At the PET-MAD-S 1.6 (machine-learned potential) level, neutral In<sub>Zn</sub> (site 3 of 3) in Zn<sub>12</sub>In (C2/m) (supercell size: 26 atoms, chemical potential limit: In-rich) shows a formation energy of 0.48 eV.
According to hybrid DFT (HSE06), the (010) face of SnGeTe<sub>2</sub> (Cm) (slab thickness = 6.4 Å) has a calculated band gap of 0.61 eV.
According to rMS-RPBEl, Na2ScCrSe4 (#10) has a calculated widest gap near the Fermi level of 0.875 eV and a calculated gap between filled and empty levels of 0.875 eV.
At the TM level, Sc<sub>3</sub>Zr<sub>3</sub>MnBiSb (P-6) shows a magnetic moment of 0.22 μB per atom.
According to PET-MAD-S 1.6 (machine-learned potential), a neutral N-on-C antisite (site 1 of 2) in Zr5C4N (Immm) (30-atom cell, from the pure elements) has a formation energy of -2.11 eV.
At the PET-OMAD-S (machine-learned potential) level, Ga<sub>Ge</sub> (site 2 of 2) in Ge<sub>2</sub>Si<sub>3</sub>C<sub>3</sub> (Pm) (1 in every 8 substituted) shows a substitution energy of -0.86 eV.
According to AM05, neutral v<sub>Ga</sub> (next to 2 As, 1 P and 1 Sb) in Ga<sub>6</sub>PAs<sub>4</sub>Sb (Pm) (24-atom cell, chemical potentials of the pure elements) (remark: doubtful: it includes the strain energy of another functional's geometry) has a formation energy of 2.45 eV.
At the PET-MAD-S 1.6+D3(BJ) (machine-learned potential) level, AgCd<sub>2</sub>AlTe<sub>4</sub> (I-42m) shows a formation energy of -0.48 eV per atom.
At the DFT (r2SCAN) level, a neutral Ni vacancy (site 4 of 4) in TiNi9Sb2 (P4/mmm) (48-atom cell) shows a density of states within about 0.4 eV of the Fermi level of 0.638 states/eV per atom.
According to hybrid DFT (HSE06), neutral C<sub>i</sub> in Ru<sub>5</sub>Rh (R32) (supercell size: 24 atoms, chemical potential limit: Ru-rich) (remark: doubtful: it includes the strain energy of another functional's geometry) has a formation energy of 1.65 eV.
In experiments on GeS2 (phase not stated), the band gap is 3.4 eV. According to hybrid DFT (HSE06), GeS2 (Fdd2) has a calculated widest gap near the Fermi level of 3.538 eV and a calculated gap between filled and empty levels of 3.538 eV.
According to DFT (LDA), Ca<sub>Mg</sub> (site 2 of 2) in Mg<sub>6</sub>CdZnO<sub>8</sub> (Cmmm) (1 in every 12 substituted) (remark: doubtful: it includes the strain energy of another functional's geometry) has a substitution energy of -0.21 eV.